DFT-LDA run on trigonal Y3Co2 [P-3m1, #164], (10-10) surface, 11.9 Å film finished: mean density of states in a window of roughly ±0.2 eV centred on EF = 0.804 states/eV per atom
hybrid DFT (HSE06) run on Zr2ZnSi [Amm2], (010) surface, 3.8 Å film finished: mean density of states in a window of roughly ±0.2 eV centred on EF = 0.575 states/eV per atom
HISS run on tetragonal Nb4W5 [I4/mmm, #139], (100) surface, 9.6 Å film (remark: doubtful) finished: mean density of states in a window of roughly ±0.2 eV centred on EF = 0.683 states/eV per atom
vdW-DF run on hexagonal ScCuGe [P-62m, #189], (10-10) surface, 5.6 Å film finished: mean density of states in a window of roughly ±0.2 eV centred on EF = 0.407 states/eV per atom